First-principles data

| crystal | symmetry | system | theory | mean atomic volume [Å^3/atom] |
|---|---|---|---|---|
| barium ferroniobate | P4/mmm | - | PBEsol | 13.1 |
| La₂K₂SiC₃O₁₂ | Pm | under biaxial strain of +0.75% in the (001) plane | PBEsol | 14.0 |